Simulation summary

Task: estimate the hybrid DFT (HSE06) result for an O dopant on a N site paired with a Zr dopant on an Al site (ON–ZrAl) in wurtzite AlN in P6₃mc (charge 0, spin 1, about Cs symmetry, nucleus: N with 4 Al at 1.91 to 1.93 Å and 1 Zr at 2.69 Å, 2.69 Å from the atom with the most spin) (remark: the ground state is unsure).
Answer: smallest-magnitude principal value of the ¹⁴N hyperfine tensor 6.00 MHz, intermediate-magnitude principal value of the ¹⁴N hyperfine tensor 8.04 MHz, largest-magnitude principal component of the nitrogen-14 hyperfine interaction 9.19 MHz and core-polarization contribution to the ¹⁴N isotropic hyperfine coupling constant -0.91 MHz

Q: What does hybrid DFT (HSE06) give for a Mn dopant on a Ga site paired with a Sn dopant on a Ga site (MnGa–SnGa) in wurtzite GaN in P6₃mc (charge 0, spin 5/2, about C1 symmetry, nucleus: N with 2 Ga at 1.92 to 1.93 Å, 1 Sn at 2.00 Å and 1 Mn at 2.09 Å, 2.09 Å from the atom with the most spin)?
A: The smallest-magnitude principal value of the ¹⁴N hyperfine tensor is 1.39 MHz, the intermediate-magnitude principal value of the ¹⁴N hyperfine tensor is 1.51 MHz, the largest-magnitude principal component of the nitrogen-14 hyperfine interaction is 2.51 MHz and the core-polarization contribution to the ¹⁴N isotropic hyperfine coupling constant is -0.25 MHz.

Q: What does hybrid DFT (HSE06) give for C on N's site next to N on O's site in Si2N2O in Cmc21 (charge -1, spin 1/2, about C1 symmetry, nucleus: N with 2 Si at 1.62 Å, part of the defect, 2.76 Å from the atom with the most spin)?
A: The smallest-magnitude principal value of the ¹⁴N hyperfine tensor is 24.1 MHz, the intermediate-magnitude principal value of the ¹⁴N hyperfine tensor is 24.2 MHz, the largest-magnitude principal component of the nitrogen-14 hyperfine interaction is 37.1 MHz and the core-polarization contribution to the ¹⁴N isotropic hyperfine coupling constant is -3.91 MHz.

Q: What does hybrid DFT (HSE06) give for Mg on B's site next to N on B's site in h-BN in P63/mmc (at the measured lattice, charge +2, spin 1/2, about C1 symmetry, nucleus: N with 2 B at 1.39 to 1.42 Å and 1 Mg at 1.94 Å, 2.66 Å from the atom with the most spin)?
A: The smallest-magnitude principal value of the ¹⁴N hyperfine tensor is 22.3 MHz, the intermediate-magnitude principal value of the ¹⁴N hyperfine tensor is 23.3 MHz, the largest-magnitude principal component of the nitrogen-14 hyperfine interaction is 48.4 MHz and the core-polarization contribution to the ¹⁴N isotropic hyperfine coupling constant is -8.28 MHz.